DFT results

r2SCAN run on dimolybdenum carbide (Mo₂C) (Pbcn), ζ-Fe2N-type structure, axes a < c < b, in shear on (100) along [001], other stresses relaxed finished: interatomic distance of the most elongated Mo-C neighbor pair at 15.8% applied shear strain = 2.196 Å, interatomic distance of the most elongated Mo-C neighbor pair at 17.5% applied shear strain = 2.204 Å, interatomic distance of the most elongated Mo-C neighbor pair at 19.2% applied shear strain = 2.215 Å, interatomic distance of the most elongated Mo-C neighbor pair at 21% applied shear strain = 2.223 Å